With DFT-PBE, we obtain for O at the N position (O_N) (next to 3 Mo and 3 W) in ordered W0.25Mo0.75N [P-6m2] (1 in 16) a near-Fermi-level density of states (DOS, window half-width ≈ 0.4 eV) of 0.422 states/eV per atom. With PET-OMat-S (machine-learned potential), we obtain for the (10-10) surface of wurtzite silicon carbide (8.0 Å film, hydrogen-capped) a surface formation energy with respect to the bulk and H2 molecules of -0.154 J m⁻². Calculations on B substituting for Si (next to 4 Ge) in SiGe [Amm2] (under -1.2% of biaxial strain in the (100) plane ({110} on the underlying cubic axes), 1 in 16) with DFT (LDA) (remark: doubtful: it includes the strain energy of another functional's geometry) yield a substitutional energy of 0.90 eV. With DFT-PBEsol, we obtain for the (010) surface of C3Hf4N2Nb [Imm2] (4.5 Å film) (remark: doubtful) a near-Fermi-level density of states (DOS, window half-width ≈ 0.2 eV) of 0.231 states/eV per atom. With DFT-PBE, we obtain for the (11-20) surface of InP3Sb2 [P-6m2] (9.3 Å film) a near-Fermi-level density of states (DOS, window half-width ≈ 0.2 eV) of 0.204 states/eV per atom. With DFT (LDA), we obtain for the (001) surface of Ba2MnO3 (barium manganese oxide) [C2/c] (19.0 Å film) (remark: not the ground state; doubtful: it includes the strain energy of another functional's geometry) an E_surf of 0.92 J m⁻². With PET-OMAD-S (machine-learned potential), we obtain for ordered Na0.25Li0.75H2N [C2] a maximum zone-centre phonon frequency ω_max of the modelled cell of 3392 cm⁻¹. Calculations on HfTa2C3 (hafnium tantalum carbide) [P2/m] with DFT-PBEsol yield a length of lattice vector a of 5.502 angstrom, a unit-cell parameter b of 3.173 angstrom and a c lattice constant of 7.779 angstrom. With DFT-PBE, we obtain for I at the Se position (I_Se) (site 3 of 3) in a sheet of MoS3Se3W2 (11.1% I) a separation of the outermost nuclei along the surface normal of 3.891 angstrom, an average distance from the impurity site to the 3 nearest atoms of 2.887 angstrom and a relative variation of the area per atom of 0.753 %. With DFT (LDA), we obtain for Pd2PtCo3O6 (palladium platinum cobalt oxide) [C2/m] a ΔEf of -1.19 eV atom⁻¹. Calculations on the (11-20) surface of intermetallic CoFe [R-3m] (8.7 Å film) with DFT-PBEsol yield a mean nearest-neighbour distance of 2.405 angstrom, a slab thickness d between the centres of the outermost atoms of 7.515 angstrom and a shortest interatomic distance d_min of 2.331 angstrom. With r2SCAN+D3(BJ), we obtain for a neutral Ga vacancy (site 1 of 4) in Ga4Al4P5As3 [P1] (32-atom cell) (remark: doubtful) a total spin moment per cell of 1.071 μ_B.